Calculated properties

Formula  Space group  Functional  Result
trigonal FeTa₂S₄  No. 164  r2SCAN+rVV10  field gradient Vzz (Ta) -4.01 ×10²¹ V/m²; field gradient's asymmetry (Ta) 0.00; quadrupole coupling size (Ta) 307 MHz; highest NQR line (Ta) 65.8 MHz
CoU2F10·8H2O  P21/c  r2SCAN+U+rVV10  field gradient Vzz (Co) 10.5 ×10²¹ V/m²; field gradient's asymmetry (Co) 0.31; quadrupole coupling size (Co) 107 MHz; highest NQR line (Co) 22.6 MHz